As measured, CoPS (pyrite-type derivative, tetragonal) has a density of 5.08 g/cm³ (298 K, X-ray density). Within r²SCAN, CoPS [#29] is found to have a D_calc of 5.13 g/cc, an energy above the convex hull of competing phases of -90 meV per atom and a crystal binding energy relative to isolated atoms of 4.30 eV atom⁻¹.
NaSbN2 [#166] was studied in r²SCAN, where its D_calc equals 5.71 g/cc.
Within r²SCAN, YbRu2P2 [#139] is found to have a D_calc of 9.33 g/cc, an energy above the convex hull of competing phases of -132 meV per atom, a crystal binding energy relative to isolated atoms of 5.37 eV atom⁻¹ and a DOS at the Fermi level of 0.45 per eV per atom.
Within r²SCAN, AcCuCdSe3 [#63] is found to have a D_calc of 7.40 g/cc and a crystal binding energy relative to isolated atoms of 3.91 eV atom⁻¹.